{"formula": "pristine α-Al2O3(0001)", "case": "ordered monolayer of the thiol C6HF5S (R-SH → RS* + H*, R = pentafluorophenyl, H* on a surface anion)", "xc": "r2SCAN+rVV10 on rev-vdW-DF2 geometries", "remark": "not checked against measurements; a small difference, which magnifies errors; at one density or more, a surface atom has sunk, which raises the work function, and another form may be as low", "incremental reaction energy per added molecule (2.04 → 2.56 nm⁻², negative if exothermic) [eV]": -1.6}
{"formula": "non-crystalline Si3N4 with areal densities of 4.3 F and 4.3 NH per square nanometre", "case": "inhibitor layer of butanethiol (bound by BuSH → C4H9S* + H*, opening a bond of the surface), in-plane cell area 1.16 nm²", "xc": "r2SCAN+rVV10", "remark": "this method missed its lab check on layers' densities and losses; one patch of a glass that a learned potential made; sensitive to the site; the slab has a lower form; this layer may not form", "stepwise reaction energy per added molecule for a coverage increase from 0 to 0.9 molecules/nm² [eV]": -1.67, "stepwise reaction energy per added molecule for a coverage increase from 0.9 to 1.7 molecules/nm² [eV]": -1.11, "stepwise reaction energy per added molecule for a coverage increase from 1.7 to 2.6 molecules/nm² [eV]": -0.30}
{"formula": "clean cobalt (0001) surface", "case": "ordered monolayer of the phosphonic acid C8H19O3P (R-PO(OH)2 → RPO3* + H2, R = octyl)", "xc": "r2SCAN+rVV10 on rev-vdW-DF2 geometries", "remark": "not checked against measurements; a small difference, which magnifies errors", "incremental reaction energy per added molecule (3.17 → 3.81 nm⁻², negative if exothermic) [eV]": -0.4, "incremental reaction energy per added molecule (3.81 → 4.76 nm⁻², negative if exothermic) [eV]": -6.3}
{"formula": "bare TiN(100) slab", "case": "inhibitor layer of diethyl disulfide (bound by Et2S2 → 2 C2H5S*), in-plane cell area 1.78 nm²", "xc": "RPBE//r2SCAN+rVV10", "remark": "r2SCAN+rVV10 missed its lab check on layers' densities and losses; its electronic state is in doubt", "stepwise reaction energy per added molecule for a coverage increase from 2.2 to 2.8 molecules/nm² [eV]": 0.04, "stepwise reaction energy per added molecule for a coverage increase from 2.8 to 3.4 molecules/nm² [eV]": 2.55}
{"formula": "amorphous HfO2 with no terminating surface groups", "case": "inhibitor layer of (dimethylamino)trimethylsilane (bound by SiMe3(NMe2) → SiC3H9* + C2H6N*), in-plane cell area 1.19 nm²", "xc": "optB88-vdW//r2SCAN+rVV10", "remark": "r2SCAN+rVV10 missed its lab check on layers' densities and losses; one more molecule would fit; one patch of a glass that a learned potential made; sensitive to the site", "stepwise reaction energy per added molecule for a coverage increase from 0 to 0.8 molecules/nm² [eV]": -2.05, "stepwise reaction energy per added molecule for a coverage increase from 0.8 to 1.7 molecules/nm² [eV]": -1.30}
{"formula": "4H-SiC(0001), with one OH on each top Si atom", "case": "ordered monolayer of the aminosilane C22H49NSi (O-H* + R-SiMe2(NMe2) → O-SiMe2R* + HNMe2, R = octadecyl)", "xc": "BEEF-vdW on rev-vdW-DF2 geometries", "remark": "not checked against measurements; on the hexagonally stacked one of this polytype's two terraces; a small difference, which magnifies errors", "incremental reaction energy per added molecule (2.04 → 2.44 nm⁻², negative if exothermic) [eV]": 0.7, "incremental reaction energy per added molecule (2.44 → 3.05 nm⁻², negative if exothermic) [eV]": -1.4}
{"formula": "bare (111) surface of Cu2O", "case": "ordered monolayer of the phosphonic acid C2H7O3P (R-PO(OH)2 → RPO3H* + H*, R = ethyl, H* on a surface anion)", "xc": "rev-vdW-DF2", "remark": "not checked against measurements; a non-stoichiometric surface may be more stable; a small difference, which magnifies errors; at one density or more, not every molecule is bonded to the surface; at one density or more, protons moved, so the layer isn't quite the equation's product; at one density or more, includes a rearrangement of the surface", "incremental reaction energy per added molecule (3.23 → 4.84 nm⁻², negative if exothermic) [eV]": -1.6}
{"formula": "bare Ru(0001)", "case": "inhibitor layer of hexamethyldisilazane (bound by SiMe3(NHSiMe3) → Si2C6H18N* + ½ H2), 1.57 nm² cell", "xc": "r2SCAN+rVV10", "remark": "this method missed its lab check on layers' densities and losses; its electronic state is in doubt", "stepwise reaction energy per added molecule for a coverage increase from 1.9 to 2.5 molecules/nm² [eV]": -0.47}
{"formula": "clean copper (111) surface", "case": "ordered monolayer of the sulfonic acid C12H26O3S (R-SO3H → RSO3* + ½ H2, R = dodecyl)", "xc": "optB88-vdW on rev-vdW-DF2 geometries", "remark": "not checked against measurements; a small difference, which magnifies errors", "incremental reaction energy per added molecule (3.64 → 4.55 nm⁻², negative if exothermic) [eV]": -2.9, "incremental reaction energy per added molecule (4.55 → 5.21 nm⁻², negative if exothermic) [eV]": -2.0}
{"formula": "bare W(110)", "case": "inhibitor layer of diethyl sulfide (bound by Et2S → C2H5S* + C2H5*), 1.48 nm² cell", "xc": "rev-vdW-DF2//r2SCAN+rVV10", "remark": "r2SCAN+rVV10 missed its lab check on layers' densities and losses", "stepwise reaction energy per added molecule for a coverage increase from 0 to 0.7 molecules/nm² [eV]": -3.19, "stepwise reaction energy per added molecule for a coverage increase from 0.7 to 1.3 molecules/nm² [eV]": -3.18, "stepwise reaction energy per added molecule for a coverage increase from 1.3 to 2 molecules/nm² [eV]": -3.01, "stepwise reaction energy per added molecule for a coverage increase from 2 to 2.7 molecules/nm² [eV]": -2.36, "stepwise reaction energy per added molecule for a coverage increase from 2.7 to 3.4 molecules/nm² [eV]": -0.64}
{"formula": "hydroxylated ZrO2(-111) in the monoclinic phase, with 4.5 bridging OH/nm²", "case": "inhibitor layer of bis(dimethylamino)dimethylsilane (bound by SiMe2(NMe2)2 + H* → SiC4H12N* + C2H7N), in-plane cell area 1.33 nm²", "xc": "rev-vdW-DF2//r2SCAN+rVV10", "remark": "r2SCAN+rVV10 missed its lab check on layers' densities and losses", "stepwise reaction energy per added molecule for a coverage increase from 0 to 0.8 molecules/nm² [eV]": -1.39, "stepwise reaction energy per added molecule for a coverage increase from 0.8 to 1.5 molecules/nm² [eV]": -1.53, "stepwise reaction energy per added molecule for a coverage increase from 1.5 to 2.3 molecules/nm² [eV]": -1.31, "stepwise reaction energy per added molecule for a coverage increase from 2.3 to 3 molecules/nm² [eV]": 0.68}
{"formula": "amorphous SiO2 with 4.1×10¹⁴ OH/cm²", "case": "inhibitor layer of hexamethyldisilazane (bound by SiMe3(NHSiMe3) + H* → SiC3H9* + SiC3H11N), in-plane cell area 1.45 nm²", "xc": "ωB97M-V//r2SCAN+rVV10", "remark": "r2SCAN+rVV10 missed its lab check on layers' densities and losses; one patch of a glass that a learned potential made; the slab has a lower form", "stepwise reaction energy per added molecule for a coverage increase from 0 to 0.7 molecules/nm² [eV]": -0.88, "stepwise reaction energy per added molecule for a coverage increase from 0.7 to 1.4 molecules/nm² [eV]": -0.89, "stepwise reaction energy per added molecule for a coverage increase from 1.4 to 2.1 molecules/nm² [eV]": -0.67, "stepwise reaction energy per added molecule for a coverage increase from 2.1 to 2.8 molecules/nm² [eV]": -0.54, "stepwise reaction energy per added molecule for a coverage increase from 2.8 to 3.4 molecules/nm² [eV]": -0.45}